Calculated properties

Within r2SCAN+rVV10, hexagonal Li3As (0001) covered by cubic TiN (100) (remark: this method failed a lab check: work of separation) is found to have a work of separation (WoS) of 0.839 J/m2.
Within r2SCAN+rVV10, trigonal Pr2O3 (01-11) covered by hexagonal AlN (11-20) is found to have a work of separation (WoS) of 2.42 J/m2, a minimum distance across the interface d_min of 1.84 angstrom and a dipole potential step across the interface of 1.81 eV.
P-3m1 Nd2O3(0001) on R-3m YOF(0001) was studied in r2SCAN+rVV10, where its work of separation (WoS) equals 1.52 J/m2, its minimum distance across the interface d_min equals 2.36 angstrom and its dipole potential step across the interface equals -0.905 eV.
Within r2SCAN+rVV10, Fm-3m CoSi2(111) on P63/mmc Pr(0001) is found to have a work of separation (WoS) of 3.87 J/m2, a minimum distance across the interface d_min of 2.96 angstrom and an interfacial contact potential of 1.88 eV.